{"formula": "Cs2Y2MgCdSe6", "sg": "Amm2", "xc": "MS-B86bl", "calculated smallest direct gap [eV]": 2.897}
{"formula": "PbS2", "sg": "No. 227", "xc": "DFT (LDA)", "volume [Å³ per atom]": 24}
{"formula": "Cu2HgGeS2Se2", "sg": "C2", "xc": "TASK", "calculated band gap [eV]": 0.4}
{"formula": "Ti2Pt2Au2InAl", "sg": "P-4m2", "xc": "DFT (PBEsol)", "bulk modulus [GPa]": 163}
{"formula": "Ga7P6As", "sg": "No. 160", "xc": "DFT (PBEsol)", "remark": "without LO-TO splitting", "highest zone-center phonon [cm⁻¹]": 383}
{"formula": "NiPtBr6", "sg": "R-3", "xc": "HSEsol", "remark": "not the ground state", "volume [Å³ per atom]": 24}
{"formula": "W2S", "sg": "No. 129", "xc": "optB88-vdW", "volume [Å³ per atom]": 17}
{"formula": "Sn3GeO8", "sg": "No. 115", "case": "at 2.5 GPa", "xc": "PET-MAD-S 1.6+D3(BJ) (machine-learned potential)", "lowest optical phonon at the zone centre (negative if imaginary) [cm⁻¹]": 39.88}
{"formula": "Ga4BSb5", "sg": "Imm2", "xc": "DFT (r2SCAN)", "lowest optical phonon at the zone centre (negative if imaginary) [cm⁻¹]": 50.81}
{"formula": "La2O2Te", "sg": "I4/mmm", "case": "+1.5% uniaxial strain along [110]", "xc": "PET-OMat-S (machine-learned potential)", "mean lattice thermal conductivity at 300 K [W/(m K)]": 5.989, "lattice thermal conductivity across the c axis at 300 K [W/(m K)]": 7.644, "lattice thermal conductivity along the c axis at 300 K [W/(m K)]": 2.677, "mean lattice thermal conductivity at 300 K with a single isotope of each element [W/(m K)]": 6.143}
{"formula": "KSiH3", "sg": "No. 11", "xc": "DFT (r2SCAN)", "transverse speed of sound in a polycrystal [km/s]": 2.501, "elastic Debye temperature [K]": 326.7}
{"formula": "HgBe3S2Te2", "sg": "No. 8", "xc": "HISS", "volume [Å³ per atom]": 22}
{"formula": "CrGe2", "sg": "No. 139", "xc": "DFT (LDA)", "remark": "without LO-TO splitting", "highest zone-center phonon [cm⁻¹]": 283}
{"formula": "CaGeIn4Se8", "sg": "No. 160", "xc": "DFT (PBEsol)", "lowest optical phonon at the zone centre (negative if imaginary) [cm⁻¹]": 32.23}
{"formula": "TlAlPAs", "sg": "No. 9", "xc": "hybrid DFT (HSE06)", "calculated band gap [eV]": 1.1}
{"formula": "Zr3ScAg4", "sg": "No. 107", "xc": "rev-vdW-DF2", "density of states within about 0.2 eV of the Fermi level [states/eV per atom]": 0.628}
{"formula": "TiAs", "sg": "No. 187", "xc": "DFT (PBEsol)", "remark": "without LO-TO splitting", "highest zone-center phonon [cm⁻¹]": 282}
{"formula": "Au2Al2S2TeSe", "sg": "P1", "xc": "DFT (r2SCAN)", "formation energy [eV per atom]": -0.6}
{"formula": "H2HgF4", "sg": "No. 12", "case": "at 6 GPa", "xc": "optB88-vdW", "volume [Å³ per atom]": 10}
{"formula": "Nb6CN5", "sg": "No. 187", "xc": "DFT (PBEsol)", "formation energy [eV per atom]": -1.2}
{"formula": "PdCoO2 delafossite", "xc": "PBEsol+DMFT", "largest lasting moment of a d shell in the paramagnet [μB]": 0.070, "largest instantaneous moment of a d shell [μB]": 1.029, "mass enhancement of the quasiparticles": 1.229}
{"formula": "beta-NbNO", "xc": "DFT (r2SCAN)", "lowest optical phonon at the zone centre (negative if imaginary) [cm⁻¹]": 152.1, "mean electronic relative permittivity": 9.394, "long-wavelength refractive index (mean over directions)": 3.065}
{"formula": "Ni6FeSb", "sg": "No. 65", "xc": "PET-OMat-S (machine-learned potential)", "bulk modulus [GPa]": 173}
{"formula": "Mo2AlRh", "sg": "No. 65", "xc": "DFT (r2SCAN)", "remark": "doubtful", "density of states within about 0.2 eV of the Fermi level [states/eV per atom]": 0.645, "mean Fermi velocity [10⁵ m/s]": 4.730}